Computed values

Compound; Symmetry; Method; Mean free path of electrons at 300 K [nm]
Zr6CoSb2; P-62m; phonons alone in PBEsol, at 300 K; 3.8
NiPtZn2; I4/mmm; phonons alone in PBEsol, at 300 K; 28.7
LaPdAl3; I4mm; phonons alone in PBEsol, at 300 K; 6.6
CaNiH3; Pm-3m; phonons alone in PBEsol, at 300 K; 55.5
Li3Au; Fm-3m, no. 225; phonons alone in PBEsol, at 300 K; 6.1
Ni3InPbS2; R-3m, no. 166; phonons alone in PBEsol, at 300 K; 5.6
NaRhH3; Pm-3m, no. 221; phonons alone in PBEsol, at 300 K; 88.8
CaRh2Ge2; I4/mmm, no. 139; phonons alone in PBEsol, at 300 K; 13.8
Re2Pt; P63/mmc, no. 194; phonons alone in PBEsol, at 300 K; 8.6
LiSi; P4/mmm; phonons alone in PBEsol, at 300 K; 13.7
Ca2TlN; Cmcm, no. 63; phonons alone in PBEsol, at 300 K; 3.7
Sc2HfZrN4; P4/mmm, no. 123; phonons alone in PBEsol, at 300 K; 11.9
CaYPo2; R-3m; phonons alone in PBEsol, at 300 K; 4.0
CaPd2Zn3; P6/mmm, no. 191; phonons alone in PBEsol, at 300 K; 12.0
BaOs2As2; I4/mmm; phonons alone in PBEsol, at 300 K; 4.6
Ba2Pt; R-3m, no. 166; phonons alone in PBEsol, at 300 K; 17.0
Ac2Ni2I; R-3m, no. 166; phonons alone in PBEsol, at 300 K; 4.5
LaMg2; P63/mmc, no. 194; phonons alone in PBEsol, at 300 K; 1.5
Sc4AgC2I; P-6m2; phonons alone in PBEsol, at 300 K; 4.2
NbCo2Si2; I4/mmm, no. 139; phonons alone in PBEsol, at 300 K; 9.1
Li2NiN; P-3m1; phonons alone in PBEsol, at 300 K; 25.7
B2 YAl; -; phonons alone in PBEsol, at 300 K; 11.8
NiAs-type TiSb; -; phonons alone in PBEsol, at 300 K; 3.7
PtCu; P63/mmc, no. 194; phonons alone in PBEsol, at 300 K; 23.4